| formula | case | theory | remark | result |
|---|---|---|---|---|
| isolated neutral F–Tc atom pair | lowest electronic state found, classical scattering by the repulsive part of the potential, F striking Tc at rest, by laboratory energy | scalar-relativistic r²SCAN | not checked against measurements | nuclear stopping cross section at 119 eV 86.7 eV Å²; nuclear stopping cross section at 358 eV 159 eV Å²; nuclear stopping cross section at 1194 eV 278 eV Å²; nuclear stopping cross section at 3582 eV 384 eV Å² |
| isolated neutral Ar–Tc atom pair | lowest electronic state found, classical scattering by the repulsive part of the potential, Tc striking Ar at rest, by laboratory energy | scalar-relativistic r²SCAN | not checked against measurements | nuclear stopping cross section at 345 eV 563 eV Å²; nuclear stopping cross section at 1035 eV 1030 eV Å²; nuclear stopping cross section at 3451 eV 1800 eV Å²; nuclear stopping cross section at 10353 eV 2610 eV Å² |
| isolated neutral Ar–Se atom pair | lowest electronic state found, classical scattering by the repulsive part of the potential, Ar striking Se at rest, by laboratory energy | scalar-relativistic r²SCAN | not checked against measurements | nuclear stopping cross section at 151 eV 263 eV Å²; nuclear stopping cross section at 452 eV 464 eV Å²; nuclear stopping cross section at 1506 eV 748 eV Å²; nuclear stopping cross section at 4518 eV 1090 eV Å² |
| isolated neutral Si–Kr atom pair | lowest electronic state found, classical scattering by the repulsive part of the potential, Kr striking Si at rest, by laboratory energy | scalar-relativistic r²SCAN | not checked against measurements | nuclear stopping cross section at 398 eV 584 eV Å²; nuclear stopping cross section at 1195 eV 969 eV Å²; nuclear stopping cross section at 3984 eV 1560 eV Å²; nuclear stopping cross section at 11951 eV 2160 eV Å² |
| isolated neutral Be–Xe atom pair | lowest electronic state found, classical scattering by the repulsive part of the potential, Be striking Xe at rest, by laboratory energy | scalar-relativistic r²SCAN | not checked against measurements | nuclear stopping cross section at 107 eV 37.4 eV Å²; nuclear stopping cross section at 321 eV 57.1 eV Å²; nuclear stopping cross section at 1069 eV 82.2 eV Å²; nuclear stopping cross section at 3206 eV 99.9 eV Å² |
| isolated neutral Rb–Au atom pair | lowest electronic state found, classical scattering by the repulsive part of the potential, Rb striking Au at rest, by laboratory energy | scalar-relativistic r²SCAN | not checked against measurements | nuclear stopping cross section at 143 eV 313 eV Å²; nuclear stopping cross section at 430 eV 611 eV Å²; nuclear stopping cross section at 1434 eV 1170 eV Å²; nuclear stopping cross section at 4302 eV 1930 eV Å² |
| isolated neutral V–Ta atom pair | lowest electronic state found, classical scattering by the repulsive part of the potential, V striking Ta at rest, by laboratory energy | scalar-relativistic r²SCAN | not checked against measurements | nuclear stopping cross section at 128 eV 168 eV Å²; nuclear stopping cross section at 384 eV 335 eV Å²; nuclear stopping cross section at 1282 eV 649 eV Å²; nuclear stopping cross section at 3845 eV 1060 eV Å² |
| isolated neutral Fe–Tl atom pair | lowest electronic state found, classical scattering by the repulsive part of the potential, Fe striking Tl at rest, by laboratory energy | scalar-relativistic r²SCAN | not checked against measurements | nuclear stopping cross section at 127 eV 203 eV Å²; nuclear stopping cross section at 382 eV 381 eV Å²; nuclear stopping cross section at 1273 eV 705 eV Å²; nuclear stopping cross section at 3820 eV 1170 eV Å² |
| an isolated pair of neutral Sn and Bi atoms | lowest electronic state found, classical scattering by the repulsive part of the potential, Bi striking Sn at rest, by laboratory energy | scalar-relativistic r²SCAN | not checked against measurements | nuclear stopping cross section at 276 eV 764 eV Å²; nuclear stopping cross section at 828 eV 1520 eV Å²; nuclear stopping cross section at 2760 eV 2970 eV Å²; nuclear stopping cross section at 8281 eV 4960 eV Å² |
| isolated neutral P–Sb atom pair | lowest electronic state found, classical scattering by the repulsive part of the potential, Sb striking P at rest, by laboratory energy | scalar-relativistic r²SCAN | not checked against measurements | nuclear stopping cross section at 493 eV 665 eV Å²; nuclear stopping cross section at 1479 eV 1190 eV Å²; nuclear stopping cross section at 4931 eV 2060 eV Å² |
| isolated neutral Li–I atom pair | lowest electronic state found, classical scattering by the repulsive part of the potential, Li striking I at rest, by laboratory energy | scalar-relativistic r²SCAN | not checked against measurements | nuclear stopping cross section at 105 eV 24.3 eV Å²; nuclear stopping cross section at 316 eV 38.1 eV Å²; nuclear stopping cross section at 1055 eV 53.1 eV Å²; nuclear stopping cross section at 3164 eV 63.0 eV Å² |
| isolated neutral He–Fe atom pair | lowest electronic state found, classical scattering by the repulsive part of the potential, He striking Fe at rest, by laboratory energy | scalar-relativistic r²SCAN | not checked against measurements | nuclear stopping cross section at 107 eV 15.3 eV Å²; nuclear stopping cross section at 322 eV 22.2 eV Å²; nuclear stopping cross section at 1072 eV 29.5 eV Å²; nuclear stopping cross section at 3215 eV 30.5 eV Å² |
| isolated neutral N–Pt atom pair | lowest electronic state found, classical scattering by the repulsive part of the potential, N striking Pt at rest, by laboratory energy | scalar-relativistic r²SCAN | not checked against measurements | nuclear stopping cross section at 107 eV 36.1 eV Å²; nuclear stopping cross section at 322 eV 68.3 eV Å²; nuclear stopping cross section at 1072 eV 120 eV Å²; nuclear stopping cross section at 3215 eV 172 eV Å² |
| isolated neutral S–Cu atom pair | lowest electronic state found, classical scattering by the repulsive part of the potential, Cu striking S at rest, by laboratory energy | scalar-relativistic r²SCAN | not checked against measurements | nuclear stopping cross section at 298 eV 387 eV Å²; nuclear stopping cross section at 895 eV 706 eV Å²; nuclear stopping cross section at 2982 eV 1250 eV Å²; nuclear stopping cross section at 8946 eV 1760 eV Å² |
| an isolated pair of neutral Os atoms | lowest electronic state found, classical scattering by the repulsive part of the potential, Os striking Os at rest, by laboratory energy | scalar-relativistic r²SCAN | not checked against measurements | nuclear stopping cross section at 200 eV 512 eV Å²; nuclear stopping cross section at 600 eV 1070 eV Å²; nuclear stopping cross section at 2000 eV 2190 eV Å²; nuclear stopping cross section at 6000 eV 3890 eV Å² |
| an isolated pair of neutral N and Si atoms | lowest electronic state found, classical scattering by the repulsive part of the potential, N striking Si at rest, by laboratory energy | scalar-relativistic r²SCAN | not checked against measurements; the basis may hold a barely bound electron too tightly | nuclear stopping cross section at 4496 eV 311 eV Å² |